According to PBE, GeSiTi (C2/c) has a length of lattice vector a of 4.934 Å, a unit-cell parameter b of 8.468 Å, a c-axis length of 4.996 Å, a density of 5.429 g/cm3, an average distance from each atom to its closest neighbor of 2.589 Å and a conventional unit cell angle β of 119.4 degrees. At the r2SCAN level, AgCu (C2/m) shows a length of lattice vector a of 9.488 Å, a unit-cell parameter b of 2.814 Å, a c-axis length of 4.568 Å, a density of 9.862 g/cm3, an average distance from each atom to its closest neighbor of 2.584 Å and a conventional unit cell angle β of 108.8 degrees. When AgCu (amorphous) is measured, the density is 9.75 g/cm³ (metallic glass).